DFT results

- transition state for the gas-phase ligand-exchange reaction PtCl₂(CO)₂ + Al(C₂H₅)₃ → Pt(C₂H₅)Cl(CO)₂ + Al(C₂H₅)₂Cl, on the S = 0 spin surface: ωB97X-D3(BJ) length of the breaking Pt–Cl bond 2.45 Å, MBO of the breaking Pt–Cl bond 0.49, length of the breaking Al–C bond 2.09 Å, MBO of the breaking Al–C bond 0.79, forming Pt–C bond length 2.55 Å, BO_Mayer(Pt–C) of the forming bond 0.17